PET-MAD (a learned potential, unrelaxed) gives Ga for Si in the film (site 5, with 6 Ti and 2 Si as neighbours) at a contact of amorphous Ti0.50Si0.50 on Si, sample 6 a segregation energy E<sub>seg</sub> from the bulk of 0.233 eV.